Simulation summary

BLYP gives full-Heusler Ru2VGe a spin moment of V of 1.00 μB.